First-principles data

oxygen vacancy near the interface of nitridation-treated SiO2 on the polar surfaces of 4H-SiC, C-face 4H-SiC(000-1) with nitrided SiO2, site bonded to 2 Si in the amorphous SiO2, 5.4 Å from interface 2 by DFT-r2SCAN (remark: one site in one model; shallow levels aren't counted; the carrier is trapped on other atoms nearby; its rebonding leaves an atom further out short of a bond) → stable charge state q at EF = EV (4H-SiC) 1 e